formula; space group; theory; net moment [μB/atom]
VSiP; C2/m; r2SCAN meta-GGA; 0.00
LiOsWO6; P-42_1m, no. 113; r²SCAN+U; 0.00
CsPb2Br4Cl; I4/mcm, no. 140; r²SCAN+rVV10; 0.00
EuVO2N; P4/mmm, no. 123; r2SCAN meta-GGA; 1.35